Relaxed structures from a DFT study of these cases:
- B on Si's site with added H near the interface of SiO2 on Si(001)
- B on Si's site near the interface of SiO2 on Si(001)

They can include metastable forms and reference structures, such as a clean host or a free molecule. Learned potentials proposed many of the starting structures, and made any amorphous part.

A periodic cell (BH7O86Si165, charge -2), relaxed in r2SCAN:
259
Lattice="12.1738 0 0 0 12.1738 0 -0.3008 0.1299 29.8115" pbc="T T T"
O 5.971 6.096 0.103
Si 9.347 11.277 0.132
O 3.807 1.426 0.196
Si 2.443 8.973 0.411
O 10.402 10.113 0.488
Si 2.262 0.952 0.552
Si 11.719 7.708 0.645
Si 5.282 1.949 0.714
Si 11.904 3.931 0.744
Si 4.484 5.579 0.653
Si 7.455 6.641 0.696
Si 7.101 10.6 0.651
Si 9.555 3.31 0.906
O 9.878 0.342 1.009
Si 2.317 11.014 1.686
Si 3.501 7.369 1.823
Si 7.199 8.621 1.949
Si 10.901 9.461 1.94
Si 6.098 0.11 1.953
Si 1.113 2.458 1.964
Si 12.096 5.895 1.987
Si 4.816 3.762 2.086
Si 8.409 4.988 2.054
Si 9.657 1.422 2.232
Si 5.302 8.04 3.232
Si 0.513 10.457 3.164
Si 4.153 11.591 3.174
Si 2.913 3.164 3.332
Si 1.757 6.664 3.267
Si 6.635 4.312 3.43
Si 10.246 5.578 3.399
Si 9.037 9.127 3.353
Si 7.803 0.714 3.451
Si 11.575 1.812 3.467
Si 1.123 8.589 4.53
Si 3.524 1.25 4.6
Si 5.968 6.221 4.633
Si 4.745 9.825 4.643
Si 10.875 3.705 4.72
Si 2.35 4.938 4.742
Si 8.449 10.998 4.709
Si 12.121 12.138 4.743
Si 7.207 2.506 4.807
Si 9.648 7.367 4.775
Si 5.333 1.852 6.04
Si 4.195 5.545 6.048
Si 11.524 8.01 6.015
Si 2.923 9.17 5.986
Si 6.588 10.384 6.031
Si 1.748 0.647 6.071
Si 9.069 3.08 6.107
Si 0.522 4.312 6.088
Si 7.781 6.761 6.05
Si 10.272 11.61 6.1
Si 5.989 0.041 7.397
Si 4.775 3.693 7.398
Si 8.379 4.931 7.375
Si -0.068 6.187 7.362
Si 3.549 7.362 7.392
Si 7.205 8.571 7.42
Si 10.877 9.775 7.432
Si 2.352 10.98 7.396
Si 9.716 1.288 7.483
Si 1.087 2.475 7.456
Si 10.157 5.794 8.54
Si 7.826 0.674 8.743
Si 2.955 3.086 8.752
Si 6.606 4.269 8.774
Si 1.742 6.704 8.768
Si 5.38 7.941 8.769
Si 9.039 9.173 8.784
Si 0.53 10.398 8.775
Si 4.175 11.58 8.759
Si 11.466 1.975 8.949
H 10.739 4.447 9.585
Si -0.064 0.059 10.128
Si 3.59 1.254 10.109
Si 7.326 2.495 10.14
Si 2.296 4.86 10.141
Si 5.967 6.085 10.139
Si 9.613 7.353 10.143
Si 1.117 8.535 10.102
Si 4.786 9.765 10.121
Si 8.437 11.027 10.107
B 11.011 3.423 10.33
Si 5.451 1.85 11.441
Si 9.286 3.088 11.385
Si 0.425 4.127 11.404
Si 2.951 9.117 11.447
Si 1.767 0.648 11.498
Si 4.133 5.465 11.514
Si 7.817 6.645 11.51
Si 11.479 7.885 11.469
Si 6.62 10.389 11.463
Si 10.278 11.606 11.47
Si 9.696 1.287 12.817
Si 4.821 3.62 12.847
Si -0.031 6.012 12.76
Si 7.197 8.528 12.781
Si 10.836 9.736 12.765
Si 2.345 10.943 12.775
Si 6.009 12.215 12.829
Si 1.198 2.473 12.896
Si 8.508 4.806 12.857
Si 3.536 7.322 12.852
Si 8.996 9.172 14.122
Si 0.505 10.301 14.089
Si 4.156 11.532 14.136
Si 7.85 0.724 14.159
Si 11.514 1.869 14.216
Si 6.624 4.197 14.238
Si 10.368 5.493 14.174
Si 1.729 6.646 14.219
Si 5.384 7.954 14.161
Si 3.069 2.982 14.289
Si 9.735 7.376 15.436
Si 8.38 11.041 15.44
Si -0.088 12.127 15.431
Si 6.011 6.13 15.468
Si 1.059 8.504 15.54
Si 3.602 1.078 15.639
Si 10.938 3.69 15.629
Si 2.521 4.865 15.593
Si 4.789 9.757 15.551
Si 7.17 2.374 15.737
Si 7.961 6.563 16.651
Si 10.291 11.409 16.726
Si 2.839 9.318 16.803
Si 6.454 10.904 16.781
Si 1.789 12.24 16.814
Si 8.907 3.532 16.882
Si 0.696 4.292 16.914
Si 11.267 8.441 16.881
Si 5.559 1.027 16.994
Si 4.334 5.545 16.996
O 8.309 5.042 17.159
O 10.746 9.931 17.278
O 2.326 10.779 17.335
O 0.43 5.743 17.618
H 4.819 4.336 17.733
H 10.041 0.117 17.9
O 7.849 7.59 17.925
O 1.291 0.719 18.232
O 1.046 3.314 18.188
O 3.078 8.394 18.16
O 6.899 10.138 18.189
O 9.244 3.081 18.434
O 11.374 7.822 18.398
Si 4.159 7.271 18.636
Si 11.729 6.321 18.836
Si 7.036 8.652 18.815
Si 1.596 2.067 19.045
O 10.383 5.455 18.998
O 5.543 8.056 18.988
Si 4.626 1.343 19.186
O 3.206 2.176 19.256
Si 9.676 4.135 19.59
O 4.357 12.02 19.812
O 3.719 6.693 20.124
O 5.628 2.139 20.196
O 0.422 6.305 20.186
O 7.842 8.792 20.214
O 8.409 4.628 20.444
O 0.794 1.968 20.457
O 10.76 3.407 20.512
H 2.145 11.015 20.573
O 6.075 5.713 20.804
Si 3.475 11.395 21.041
O 8.007 1.467 21.082
H 2.412 7.933 21.066
O 8.719 11.138 21.125
O 10.598 0.862 21.153
Si 11.545 2.19 21.187
Si 4.704 6.35 21.381
Si 6.556 2.028 21.51
Si 7.277 4.919 21.53
Si 8.125 9.687 21.526
Si 9.113 0.432 21.65
Si 0.547 6.926 21.662
O 4.209 10.1 21.678
O 1.744 8.005 21.758
O 6.737 3.513 22.133
O 11.34 7.656 22.063
O 3.349 0.351 22.202
O 5.06 7.697 22.194
O 4.002 5.241 22.324
O 6.726 9.814 22.318
O 9.202 9.029 22.518
O 5.867 1.073 22.637
Si 5.235 9.256 22.581
O 11.785 2.645 22.725
O 0.773 5.663 22.65
O 7.782 5.838 22.769
Si 4.339 1.135 23.203
O 3.903 2.685 23.171
O 9.974 4.573 23.205
Si 10.401 8.237 23.225
O 9.021 0.516 23.269
Si 3.877 4.233 23.583
Si 11.001 3.505 23.851
Si 8.959 5.65 23.866
O 9.749 7.036 24.106
Si 1.073 5.299 24.186
O 11.285 9.158 24.229
O 4.977 9.432 24.181
O 2.456 4.496 24.293
O 11.294 0.238 24.461
Si 9.84 0.928 24.591
O 4.244 0.454 24.678
O 10.085 2.518 24.74
O -0.093 4.312 24.745
O 5.044 4.516 24.678
O 1.133 6.663 25.032
O 1.692 12 24.958
O 4.801 7.058 25.117
O 8.391 5.117 25.272
Si 5.427 8.513 25.444
O 7.054 8.508 25.595
Si 0.218 12.166 25.609
Si 11.172 9.385 25.84
Si 3.083 12.283 25.756
O 9.061 0.445 25.897
Si 4.941 5.629 25.854
O 9.578 9.435 26.096
O -0.248 10.758 26.303
Si 1.114 7.382 26.48
O 2.254 8.531 26.486
O 0.315 1.329 26.56
O 11.858 8.139 26.633
Si 8.06 9.276 26.622
O 2.906 1.404 26.721
O 6.277 5.765 26.738
O 3.308 11.01 26.718
Si 7.746 5.091 26.752
O 3.668 5.267 26.756
O 7.445 10.766 26.806
O 4.808 8.977 26.869
O 7.444 3.571 27.188
Si 8.267 12.107 27.191
Si 3.313 9.485 27.255
Si 1.558 1.939 27.461
O 1.754 3.561 27.601
O 1.383 6.217 27.59
O 7.261 1.058 27.742
Si 2.479 5.018 27.818
O 8.724 5.899 27.76
O 8.149 8.482 28.019
Si 7.277 2.533 28.413
O 9.307 11.74 28.367
Si 8.725 7.171 28.81
O 3 9.395 28.835
O 1.268 1.226 28.882
H -0.173 4.288 29.14
O 5.883 2.623 29.242
H 6.029 10.523 29.206
O 8.557 2.815 29.346
O 3.169 5.169 29.27
O 10.257 7.457 29.317
O 0.646 8.491 29.794

A periodic cell (BH7O86Si165, charge -2), relaxed in r2SCAN:
259
Lattice="12.1738 0 0 0 12.1738 0 -0.3008 0.1299 29.8115" pbc="T T T"
O 5.986 6.038 0.086
Si 9.382 11.227 0.121
O 3.824 1.369 0.206
Si 2.475 8.927 0.423
O 10.458 10.084 0.485
Si 2.275 0.902 0.56
Si 11.745 7.654 0.643
Si 7.142 10.539 0.639
Si 5.302 1.898 0.709
Si 11.923 3.885 0.749
Si 4.5 5.532 0.65
Si 7.467 6.587 0.682
Si 9.574 3.27 0.903
O 9.887 0.307 0.991
Si 2.336 10.955 1.698
Si 3.539 7.318 1.844
Si 6.138 0.054 1.927
Si 7.218 8.556 1.937
Si 10.93 9.408 1.933
Si 1.131 2.411 1.969
Si 12.118 5.847 1.994
Si 4.836 3.716 2.08
Si 8.43 4.946 2.05
Si 9.676 1.379 2.222
Si 4.203 11.531 3.141
Si 0.526 10.389 3.188
Si 2.937 3.118 3.332
Si 1.777 6.62 3.273
Si 5.351 7.981 3.266
Si 9.054 9.053 3.326
Si 7.823 0.668 3.442
Si 6.658 4.265 3.424
Si 10.265 5.527 3.405
Si 11.592 1.759 3.461
Si 3.578 1.186 4.555
Si 1.125 8.516 4.581
Si 4.768 9.786 4.642
Si 10.894 3.655 4.719
Si 2.373 4.898 4.739
Si 6.024 6.154 4.678
Si 8.449 10.922 4.656
Si -0.038 12.088 4.741
Si 7.226 2.465 4.803
Si 9.665 7.318 4.778
Si 1.807 0.589 6.01
Si 5.348 1.822 6.031
Si 2.943 9.143 5.99
Si 6.607 10.357 6.025
Si 10.261 11.519 6.041
Si 9.074 3.072 6.11
Si 0.53 4.304 6.078
Si 4.212 5.514 6.056
Si 7.84 6.703 6.111
Si 11.519 7.922 6.072
Si 1.201 2.43 7.329
Si 9.659 1.179 7.362
Si 4.786 3.664 7.399
Si 3.571 7.338 7.393
Si 7.215 8.548 7.425
Si 10.885 9.737 7.431
Si 2.365 10.956 7.389
Si 6.007 12.189 7.394
Si 8.493 4.885 7.497
Si 12.061 6.08 7.474
Si 11.599 1.591 8.536
Si 7.832 0.663 8.757
Si 2.955 3.086 8.758
Si 6.609 4.269 8.769
Si 1.754 6.697 8.753
Si 5.39 7.934 8.78
Si 9.048 9.142 8.788
Si 0.54 10.371 8.765
Si 4.184 11.572 8.751
Si 10.307 5.405 8.952
H 11.092 2.949 9.575
Si 3.585 1.258 10.099
Si 7.312 2.504 10.145
Si 2.281 4.872 10.137
Si 5.963 6.088 10.149
Si 9.63 7.3 10.145
Si 1.124 8.526 10.098
Si 4.786 9.768 10.121
Si 8.444 11.014 10.108
Si -0.047 12.182 10.125
B 10.794 3.967 10.332
Si 5.43 1.877 11.439
Si 9.211 3.252 11.403
Si 0.348 4.304 11.389
Si 2.941 9.148 11.446
Si 1.748 0.7 11.486
Si 4.112 5.495 11.516
Si 7.798 6.695 11.523
Si 11.462 7.949 11.47
Si 6.61 10.419 11.465
Si 10.26 11.668 11.464
Si 5.998 0.077 12.825
Si 9.683 1.385 12.772
Si 1.129 2.552 12.831
Si 4.793 3.656 12.845
Si -0.045 6.119 12.807
Si 7.177 8.57 12.793
Si 10.829 9.8 12.764
Si 2.326 10.986 12.762
Si 8.439 4.88 12.923
Si 3.522 7.36 12.857
Si 7.842 0.796 14.132
Si 8.986 9.226 14.119
Si 0.494 10.352 14.09
Si 4.135 11.578 14.127
Si 11.49 1.923 14.198
Si 3.01 3.043 14.249
Si 10.344 5.551 14.193
Si 5.363 7.999 14.17
Si 6.562 4.252 14.277
Si 1.721 6.722 14.254
Si 8.368 11.11 15.42
Si -0.11 12.18 15.415
Si 5.968 6.185 15.496
Si 9.711 7.435 15.452
Si 3.564 1.137 15.61
Si 10.916 3.735 15.628
Si 2.493 4.913 15.595
Si 1.042 8.575 15.566
Si 4.761 9.807 15.55
Si 7.145 2.421 15.737
Si 7.934 6.61 16.658
Si 10.272 11.466 16.719
Si 1.763 0.13 16.8
Si 2.818 9.388 16.825
Si 6.436 10.954 16.761
Si 8.888 3.578 16.88
Si 0.673 4.342 16.919
Si 11.241 8.5 16.897
Si 5.524 1.073 16.976
Si 4.291 5.601 17.016
O 8.294 5.089 17.159
O 10.721 9.992 17.289
O 2.319 10.858 17.345
O 0.385 5.799 17.6
H 4.784 4.396 17.755
H 10.022 0.185 17.885
O 7.825 7.628 17.937
O 1.251 0.794 18.206
O 1.043 3.389 18.208
O 3.054 8.464 18.183
O 6.887 10.182 18.166
O 9.238 3.124 18.428
O 11.347 7.875 18.414
Si 4.128 7.331 18.65
Si 11.707 6.37 18.838
Si 7.012 8.702 18.811
Si 1.58 2.121 19.043
O 10.365 5.503 19.02
O 5.517 8.113 18.99
Si 4.606 1.362 19.18
O 3.191 2.202 19.258
Si 9.665 4.17 19.593
O 4.341 12.038 19.808
O 3.703 6.743 20.14
O 5.621 2.148 20.185
O 0.428 6.34 20.171
O 7.815 8.843 20.212
O 8.39 4.645 20.444
O 0.784 2.006 20.456
O 10.747 3.438 20.514
H 2.144 11.009 20.574
O 6.059 5.737 20.799
Si 3.47 11.405 21.041
O 10.59 0.889 21.143
O 8 1.49 21.084
H 2.397 7.975 21.092
O 8.714 11.162 21.14
Si 11.534 2.218 21.185
Si 4.693 6.376 21.387
Si 6.543 2.041 21.503
Si 7.256 4.935 21.527
Si 8.117 9.712 21.536
Si 9.109 0.46 21.654
Si 0.54 6.939 21.658
O 4.216 10.12 21.69
O 1.719 8.036 21.776
O 6.71 3.528 22.124
O 11.317 7.639 22.056
O 3.335 0.362 22.199
O 5.061 7.714 22.208
O 3.995 5.258 22.324
O 6.728 9.834 22.345
O 9.199 9.037 22.511
O 5.857 1.078 22.626
O 0.78 5.67 22.636
Si 5.236 9.272 22.598
O 11.773 2.658 22.727
O 7.765 5.844 22.77
Si 4.331 1.139 23.199
O 3.899 2.691 23.162
O 9.957 4.57 23.206
Si 10.388 8.232 23.22
O 9.028 0.549 23.271
Si 3.875 4.238 23.575
Si 10.995 3.515 23.857
Si 8.942 5.649 23.864
O 9.73 7.036 24.104
Si 1.076 5.307 24.174
O 11.289 9.143 24.22
O 4.978 9.432 24.2
O 2.452 4.493 24.285
O 11.305 0.24 24.459
Si 9.853 0.934 24.598
O 4.244 0.451 24.671
O -0.098 4.334 24.738
O 5.043 4.513 24.67
O 10.101 2.522 24.764
O 1.15 6.67 25.02
O 1.7 11.983 24.961
O 4.801 7.048 25.128
O 8.378 5.102 25.265
Si 5.434 8.501 25.453
O 7.061 8.483 25.598
Si 0.225 12.153 25.608
Si 11.18 9.368 25.832
Si 3.092 12.266 25.757
O 9.077 0.427 25.896
Si 4.943 5.615 25.857
O 9.587 9.41 26.087
O -0.246 10.743 26.293
Si 1.126 7.368 26.478
O 2.268 8.515 26.5
O 0.323 1.308 26.569
O 11.87 8.126 26.628
Si 8.074 9.247 26.622
O 2.916 1.383 26.727
Si 7.745 5.063 26.749
O 6.278 5.74 26.744
O 3.321 10.991 26.717
O 3.671 5.241 26.757
O 7.461 10.738 26.804
O 4.824 8.963 26.883
O 7.445 3.541 27.182
Si 8.289 12.076 27.189
Si 3.329 9.469 27.265
Si 1.567 1.912 27.471
O 1.759 3.534 27.61
O 1.384 6.191 27.577
O 7.285 1.024 27.748
Si 2.481 4.994 27.817
O 8.735 5.864 27.751
O 8.175 8.448 28.016
Si 7.289 2.502 28.409
O 9.335 11.695 28.356
Si 8.746 7.132 28.805
O 3.023 9.372 28.847
O 1.285 1.188 28.889
H -0.152 4.251 29.148
O 5.892 2.585 29.236
H 6.07 10.462 29.194
O 8.569 2.793 29.339
O 3.167 5.148 29.271
O 10.281 7.41 29.314
O 0.686 8.425 29.806

A periodic cell (BH7O86Si165, charge -2), relaxed in r2SCAN:
259
Lattice="12.1738 0 0 0 12.1738 0 -0.3008 0.1299 29.8115" pbc="T T T"
O 5.954 6.071 0.095
Si 9.334 11.252 0.126
O 3.788 1.389 0.201
Si 2.436 8.949 0.415
O 10.398 10.098 0.491
Si 2.239 0.922 0.557
Si 4.468 5.556 0.65
Si 11.709 7.68 0.641
Si 7.088 10.572 0.643
Si 5.264 1.92 0.704
Si 11.887 3.909 0.742
Si 7.438 6.618 0.685
Si 9.537 3.29 0.894
O 9.852 0.327 0.993
Si 2.296 10.979 1.697
Si 3.493 7.342 1.831
Si 6.082 0.083 1.94
Si 7.178 8.591 1.94
Si 10.887 9.428 1.937
Si 1.097 2.435 1.959
Si 8.394 4.968 2.046
Si 12.083 5.871 1.99
Si 4.798 3.737 2.075
Si 9.639 1.405 2.22
Si 5.298 8.009 3.246
Si 0.489 10.406 3.187
Si 4.139 11.568 3.17
Si 2.896 3.142 3.326
Si 1.739 6.643 3.27
Si 9.017 9.089 3.34
Si 7.786 0.691 3.435
Si 6.618 4.29 3.417
Si 10.23 5.551 3.397
Si 11.557 1.784 3.456
Si 3.503 1.23 4.593
Si 5.969 6.186 4.65
Si 1.095 8.535 4.574
Si 4.728 9.802 4.641
Si 10.856 3.675 4.704
Si 2.339 4.919 4.735
Si 8.422 10.962 4.67
Si 12.103 12.111 4.733
Si 7.181 2.482 4.787
Si 9.631 7.341 4.771
Si 5.311 1.836 6.031
Si 4.176 5.532 6.048
Si 2.907 9.158 5.994
Si 6.578 10.361 6.017
Si 1.729 0.635 6.061
Si 9.035 3.066 6.08
Si 0.502 4.31 6.07
Si 7.778 6.726 6.065
Si 11.493 7.942 6.062
Si 10.238 11.557 6.056
Si 9.655 1.232 7.409
Si 1.055 2.472 7.43
Si 4.747 3.679 7.387
Si 8.415 4.899 7.42
Si 3.546 7.355 7.392
Si 7.196 8.555 7.414
Si 10.867 9.756 7.43
Si 2.333 10.978 7.39
Si 5.968 12.19 7.381
Si 12.037 6.094 7.45
Si 7.808 0.622 8.73
Si 2.919 3.083 8.734
Si 1.718 6.737 8.747
Si 11.347 2.025 8.83
Si 6.587 4.257 8.752
Si 10.243 5.323 8.829
Si 5.383 7.932 8.773
Si 9.048 9.103 8.783
Si 0.503 10.44 8.774
Si 4.153 11.583 8.751
B 10.61 3.623 9.888
Si 12.061 0.144 10.1
Si 3.552 1.263 10.099
Si 7.241 2.449 10.113
Si 2.422 4.931 10.107
Si 6.018 6.094 10.135
Si 9.668 7.231 10.114
Si 1.12 8.577 10.098
Si 4.787 9.771 10.117
Si 8.446 10.98 10.096
H 11.635 3.948 10.647
Si 9.177 3.139 11.271
Si 5.393 1.849 11.443
Si 11.483 7.917 11.449
Si 1.736 0.668 11.479
Si 4.191 5.506 11.522
Si 7.851 6.678 11.504
Si 2.957 9.146 11.451
Si 6.618 10.398 11.461
Si 10.268 11.633 11.455
Si 0.837 4.345 11.672
Si 9.703 1.359 12.749
Si 6.011 0.061 12.824
Si 4.819 3.642 12.845
Si 8.506 4.825 12.842
Si 7.206 8.549 12.782
Si 10.846 9.767 12.758
Si 2.351 10.975 12.77
Si 1.252 2.467 12.943
Si 0.006 6.141 12.852
Si 3.547 7.353 12.856
Si 7.869 0.777 14.121
Si 9.009 9.201 14.115
Si 0.518 10.325 14.085
Si 4.162 11.564 14.143
Si 11.512 1.899 14.194
Si 6.632 4.215 14.235
Si 10.368 5.502 14.171
Si 5.396 7.984 14.167
Si 3.097 3.006 14.317
Si 1.765 6.724 14.277
Si 9.746 7.402 15.429
Si 8.406 11.093 15.406
Si -0.067 12.155 15.414
Si 6.022 6.152 15.467
Si 10.958 3.708 15.628
Si 2.534 4.899 15.609
Si 1.082 8.578 15.587
Si 4.806 9.79 15.562
Si 3.642 1.112 15.663
Si 7.19 2.395 15.733
Si 7.977 6.58 16.647
Si 10.305 11.447 16.709
Si 1.807 0.118 16.811
Si 2.86 9.385 16.841
Si 6.491 10.932 16.771
Si 8.928 3.551 16.876
Si 0.71 4.326 16.928
Si 11.27 8.477 16.887
Si 5.598 1.04 17.011
Si 4.348 5.581 17.008
O 8.333 5.061 17.153
O 10.73 9.964 17.272
O 2.37 10.854 17.372
O 0.404 5.784 17.6
H 4.832 4.379 17.755
H 10.053 0.162 17.877
O 7.864 7.594 17.929
O 1.254 0.785 18.201
O 1.067 3.381 18.226
O 3.097 8.444 18.186
O 6.949 10.151 18.167
O 9.268 3.101 18.428
O 11.358 7.856 18.405
Si 4.174 7.312 18.644
Si 11.723 6.355 18.836
Si 7.061 8.671 18.81
Si 1.598 2.101 19.049
O 10.384 5.484 19.019
O 5.561 8.093 18.992
Si 4.636 1.345 19.192
O 3.211 2.17 19.252
Si 9.686 4.151 19.593
O 4.375 12.021 19.819
O 3.733 6.718 20.124
O 5.62 2.151 20.212
O 0.439 6.338 20.172
O 7.86 8.808 20.213
O 8.41 4.624 20.443
O 0.801 1.982 20.464
O 10.771 3.424 20.515
H 2.157 11.014 20.563
O 6.079 5.712 20.8
Si 3.485 11.392 21.04
O 10.598 0.877 21.147
O 8.002 1.467 21.079
H 2.411 7.965 21.09
O 8.732 11.143 21.137
Si 11.549 2.201 21.189
Si 4.711 6.354 21.38
Si 6.555 2.032 21.519
Si 7.28 4.92 21.529
Si 8.132 9.694 21.533
Si 9.116 0.444 21.651
Si 0.548 6.936 21.66
O 4.211 10.091 21.677
O 1.744 8.015 21.783
O 6.742 3.517 22.141
O 11.333 7.656 22.055
O 3.355 0.343 22.205
O 5.074 7.692 22.203
O 4.002 5.239 22.312
O 6.728 9.821 22.317
O 9.197 9.028 22.531
O 5.869 1.076 22.648
O 0.764 5.664 22.639
Si 5.241 9.254 22.584
O 11.783 2.643 22.732
O 7.785 5.844 22.764
Si 4.338 1.133 23.208
O 3.897 2.682 23.166
O 9.963 4.559 23.21
Si 10.4 8.231 23.226
O 9.023 0.539 23.268
Si 3.874 4.232 23.572
Si 11 3.502 23.859
Si 8.955 5.644 23.866
O 9.755 7.025 24.106
Si 1.069 5.303 24.175
O 11.289 9.147 24.229
O 4.979 9.428 24.184
O 2.451 4.498 24.278
O 11.29 0.225 24.461
Si 9.842 0.927 24.597
O 4.238 0.453 24.683
O -0.095 4.321 24.743
O 5.037 4.513 24.669
O 10.099 2.513 24.762
O 1.134 6.668 25.02
O 1.689 11.985 24.962
O 4.781 7.052 25.122
O 8.376 5.11 25.267
Si 5.42 8.502 25.445
O 7.047 8.486 25.594
Si 0.213 12.152 25.61
Si 11.167 9.373 25.84
Si 3.079 12.272 25.761
O 9.057 0.433 25.895
Si 4.928 5.619 25.851
O 9.573 9.418 26.089
O -0.255 10.746 26.305
Si 1.11 7.372 26.475
O 2.25 8.521 26.493
O 0.306 1.314 26.56
O 11.853 8.127 26.633
Si 8.055 9.258 26.616
O 2.898 1.389 26.73
Si 7.729 5.074 26.746
O 6.264 5.756 26.735
O 3.305 10.998 26.722
O 3.657 5.243 26.753
O 7.438 10.747 26.793
O 4.805 8.968 26.873
O 7.418 3.553 27.175
Si 8.258 12.088 27.183
Si 3.31 9.474 27.261
Si 1.547 1.92 27.467
O 1.74 3.542 27.607
O 1.371 6.198 27.577
O 7.25 1.038 27.734
Si 2.465 5 27.813
O 8.71 5.876 27.756
O 8.146 8.464 28.013
Si 7.254 2.514 28.401
O 9.294 11.712 28.36
Si 8.714 7.15 28.804
O 2.996 9.379 28.842
O 1.253 1.199 28.884
H -0.185 4.275 29.142
O 5.858 2.596 29.228
H 6.018 10.493 29.197
O 8.532 2.804 29.334
O 3.15 5.158 29.266
O 10.248 7.429 29.312
O 0.643 8.459 29.797
